formula & case & functional & nearest-neighbour Pt–S distance, charge state +1 [angstrom] & displacement of Pt from the lattice site in charge state +1 [angstrom] & nearest-neighbour Pt–S distance, charge state 0 [angstrom] & displacement of Pt from the lattice site in charge state 0 [angstrom] & nearest-neighbour Pt–S distance, charge state -1 [angstrom] & displacement of Pt from the lattice site in charge state -1 [angstrom] \\
\hline
wurtzite CdS & Pt substituting for Cd (PtCd) & HSE06 & 2.37 & 0.02 & 2.38 & 0.31 & 2.29 & 0.85 \\